3C-carborundum, Ge-on-C substitution, electrically neutral; PBEsol; radial distance R of the 4 nearest Si atoms from Ge 2.17 Å; Ge–Si bond-stretching stiffness for each of the 4 Si atoms closest to Ge 16.6 eV/Å²